Calculated properties

Crystal & Symmetry & Case & Functional & Result \\
\hline
TaNbNi2 & Imma & - & r²SCAN & polycrystalline shear wave velocity 2.644 km/s; elastic Debye temperature θD 363.8 K \\
monoclinic Hf2SeSTe2 & C2/m & - & r²SCAN+D3(BJ) & ΔE_mix vs. P2/m HfSTe and P2/m HfSeTe 2.618 meV/atom \\
tetragonal Ca2MgZn4Al3 & P-4m2 & neutral antisite Zn on the Al sublattice (Zn_Al) (5-fold site), periodic cell with 30 atoms & r²SCAN & electronic density of states near the Fermi level (within about 0.4 eV) 0.421 states/eV per atom \\
SrAgCrSe3 & P21/m & - & AM05+U & maximum atom-resolved spin moment 3.524 μB \\